Relaxed structures from a DFT study of a vacancy of O next to interstitial H in ZrSiO4 (I41/amd)

They can include metastable forms, forms that only their symmetry keeps from distorting, and reference structures, such as a clean host or a free molecule. Many lattices were held, and may come from another functional. Learned potentials proposed many of the starting structures, and made any amorphous part.

A supercell with the defect (1 H, 119 O, 30 Si and 30 Zr atoms, charge +1), relaxed in r2SCAN:
180
Lattice="-9.9342 3.3114 -8.982 3.3114 9.9342 8.982 9.9342 -3.3114 -8.982" pbc="T T T"
O 0.005 0.438 -16.782
Si 0.006 1.662 -15.71
O -1.217 1.661 -14.642
O 1.223 1.658 -14.63
Zr -3.305 1.652 -14.222
O 3.307 -0.427 -13.786
O 0 3.752 -13.145
Zr 0.002 1.658 -12.716
O -4.531 1.655 -12.301
O -2.09 1.657 -12.3
O 2.093 1.704 -12.26
O 2.096 4.984 -11.668
Zr 6.626 -1.658 -11.226
Si -3.311 1.655 -11.228
Si 3.309 1.698 -11.181
Zr -0.016 4.964 -11.235
O 0.004 0.439 -10.8
O -6.623 2.87 -10.81
O -0.002 2.88 -10.797
O -3.309 2.873 -10.152
O 3.312 7.09 -10.18
O 3.309 0.437 -10.143
O 3.31 2.893 -10.041
Zr 3.31 5.046 -9.83
Si 0.003 1.658 -9.727
Si 6.616 1.655 -9.725
Zr -3.312 4.957 -9.725
O 5.399 -1.661 -9.306
O 7.842 -1.654 -9.307
O 1.263 4.928 -9.285
O 5.356 4.927 -9.285
O -5.404 4.961 -9.305
O -1.2 4.97 -9.313
O -1.215 1.657 -8.651
O 1.23 1.661 -8.654
O 5.389 1.658 -8.652
O 1.229 8.274 -8.66
Si 6.622 -1.659 -8.234
Zr 3.309 1.514 -8.22
Zr -3.317 1.653 -8.235
Si -6.623 4.964 -8.228
Si 0.015 4.964 -8.235
Zr 3.312 8.304 -8.23
O 3.31 6.126 -7.862
O 3.314 -0.481 -7.813
O -3.314 3.741 -7.805
O -3.314 6.174 -7.805
H 3.309 3.765 -7.577
O 6.614 -0.437 -7.162
O -6.629 3.745 -7.154
O 0.009 3.747 -7.16
O 6.609 3.746 -7.159
O -6.622 6.184 -7.156
O 0.009 6.185 -7.165
O 6.612 6.186 -7.167
Zr -0.017 1.66 -6.734
Zr 6.635 1.653 -6.733
Si -3.32 4.957 -6.729
Si 3.308 5.012 -6.703
Zr -0.001 8.277 -6.737
O -4.535 1.656 -6.312
O -2.097 1.657 -6.31
O 2.106 1.681 -6.339
O 4.514 1.679 -6.339
O 8.716 1.656 -6.311
O -4.531 8.272 -6.312
O -2.09 8.268 -6.313
O 2.099 8.263 -6.318
O 4.527 8.262 -6.318
O -2.098 4.962 -5.659
O 2.081 4.98 -5.665
O 4.537 4.98 -5.667
O 8.714 4.969 -5.665
O -4.537 4.962 -5.649
Si -3.318 1.657 -5.237
Si 3.31 1.667 -5.24
Si 9.937 1.658 -5.24
Zr -6.625 4.973 -5.224
Zr -0.019 4.972 -5.236
Zr 6.636 4.968 -5.24
Si -3.31 8.273 -5.24
Si 3.313 8.276 -5.236
O 0.009 0.448 -4.824
O 6.611 0.437 -4.821
O 0.003 2.882 -4.818
O 6.616 2.873 -4.818
O -6.625 7.066 -4.827
O -0.002 7.059 -4.816
O 6.624 7.06 -4.82
O 0.007 9.496 -4.818
O 3.311 0.439 -4.182
O -3.32 2.876 -4.161
O 3.311 2.886 -4.172
O 9.933 2.877 -4.166
O -3.311 7.058 -4.16
O 3.31 7.055 -4.164
O -3.308 9.495 -4.168
O 3.317 9.498 -4.166
Si -6.624 8.292 -3.773
Si 0.003 1.663 -3.743
Si 6.616 1.654 -3.743
Zr -3.319 4.965 -3.731
Zr 3.309 4.969 -3.719
Zr 9.937 4.969 -3.744
Si 0.003 8.279 -3.743
Si 6.622 8.278 -3.744
O -5.409 5.015 -3.278
O -1.227 4.971 -3.315
O 1.215 4.97 -3.317
O 5.404 4.958 -3.321
O 7.846 4.954 -3.32
O -1.218 1.661 -2.672
O 1.223 1.663 -2.671
O 5.399 1.653 -2.668
O 7.839 1.651 -2.672
O -5.409 8.294 -2.687
O -1.219 8.281 -2.67
O 1.219 8.278 -2.668
O 5.404 8.268 -2.669
O 7.84 8.271 -2.668
Si 6.625 4.947 -2.25
Zr -3.298 8.273 -2.252
Zr 3.311 1.652 -2.241
Si -0.005 4.974 -2.244
Zr 3.308 8.281 -2.244
O -3.32 3.747 -1.815
O 3.31 3.747 -1.821
O 9.953 3.738 -1.818
O -3.314 6.189 -1.812
O 3.314 6.186 -1.819
O 9.935 6.182 -1.822
O -3.329 10.362 -1.82
O 6.626 3.732 -1.173
O -0.005 3.755 -1.169
O -0.006 6.192 -1.17
O 6.625 6.168 -1.178
O -0.003 10.369 -1.173
Zr 6.624 8.237 -0.771
Si -3.316 11.587 -0.752
Zr 0.002 1.673 -0.746
Si 3.312 4.965 -0.746
Si 9.94 4.962 -0.749
Zr -0.004 8.281 -0.747
O 2.093 1.654 -0.324
O -2.117 8.282 -0.333
O 2.092 8.285 -0.328
O 4.537 8.28 -0.328
O -2.101 4.966 0.332
O 2.091 4.967 0.324
O 4.533 4.96 0.324
O 8.72 4.959 0.324
O -4.54 11.587 0.32
O -2.098 11.588 0.323
Zr 6.626 4.943 0.748
Zr 0 4.971 0.749
Si -3.33 8.275 0.747
Si 3.314 8.281 0.743
O 0.007 2.878 1.177
O 6.624 7.031 1.164
O -0.008 7.061 1.169
O -0.005 9.499 1.169
O 3.312 7.062 1.813
O 9.94 7.055 1.82
O 3.322 9.503 1.816
Zr 3.313 4.968 2.233
Si -0.001 8.28 2.243
Zr -3.31 11.591 2.244
Si 6.626 8.228 2.252
O 1.221 4.971 2.668
O 1.219 8.282 3.313
O 5.404 8.263 3.313
O 7.847 8.26 3.315
Zr 3.31 8.289 3.729
O 3.312 6.201 4.151
O -0.004 10.371 4.817
Zr 6.626 8.277 5.238
O 2.093 8.303 5.654
O 4.534 8.303 5.653
Si 3.314 8.322 6.72
O 3.313 9.518 7.815
